Within r2SCAN ΔSCF on r2SCAN+rVV10 geometries, a C atom (in C9H21HfO3; bonded to 3 H and C; one of 6 alike) of the adsorbed product of the step O-H* + Hf(OiPr)4 → O-Hf(OiPr)3* + iPrOH on silanol-terminated SiO2 (α-cristobalite, (101) face) with 4.9 single ≡Si–OH sites per nm² (adsorption density 0.61 nm⁻²) (remark: its lab check passed, but had no case like this; the product may have lower forms) is found to have a BE(C 1s) relative to E_vac of the surface prior to adsorption (single-line experimental calibration) of 290.24 eV.
Within PBEsol ΔSCF on r2SCAN+rVV10 geometries, a C atom (in C4H10Ga; bonded to 2 H, C and Ga; one of 2 alike) of reacted GaEt3 (split into C4H10Ga (on O) and C2H5 (on Mo)) on Mo(110)-(2×1) with 0.5 ML of O in threefold hollow sites (adsorption density 0.89 nm⁻²) (remark: its lab check passed, but had no case like this; other products may be lower) is found to have a C 1s binding energy (referenced to the Fermi level, calibrated to one measured line) of 284.08 eV.
Within r2SCAN ΔSCF on r2SCAN+rVV10 geometries, a C atom (bonded to 3 H and O; one of 3 alike) of intact adsorbed SiPh(OMe)3 on hydroxylated monoclinic HfO2(-111), with 2.3 terminal OH and 2.3 bridging OH per nm² (coverage 0.76 per nm²) (remark: its lab check passed, but had no case like this) is found to have a BE(C 1s) relative to E_vac of the surface prior to adsorption (single-line experimental calibration) of 291.19 eV.
A C atom (bonded to O, and to Ru of the surface) of intact adsorbed CO on bare Ru(0001) slab (adsorption density 0.99 nm⁻²) was studied in PBEsol ΔSCF on r2SCAN+rVV10 geometries, where its C 1s binding energy (referenced to the Fermi level, calibrated to one measured line) equals 285.64 eV.
Within r2SCAN ΔSCF on r2SCAN+rVV10 geometries, a C atom (in a molecule with no bond to the surface; bonded to 2 O and C) of intact adsorbed CF3COOH on Al2O3 (amorphous, 7.2 surface OH per nm²) (adsorption density 0.90 nm⁻²) (remark: its lab check passed, but had no case like this; one small patch, and a learned potential made the glass; the surface is metastable, as it has a lower form; at best metastable, as a reacted form is lower; less sure, as electrons probably drifted into a level that the hole pulls down) is found to have a BE(C 1s) relative to E_vac of the surface prior to adsorption (single-line experimental calibration) of 294.70 eV.
Within HSE06 ΔSCF on r2SCAN+rVV10 geometries, a C atom (bonded to 3 H and Si; one of 3 alike) of intact adsorbed SiMe3(NMe2) on F-covered Si(100)-p(2×1) with all dimers doubly occupied (one F per dimer Si) (adsorption density 0.85 nm⁻²) (remark: its lab check passed, but had no case like this) is found to have a BE(C 1s) relative to E_vac of the surface prior to adsorption (single-line experimental calibration) of 290.41 eV.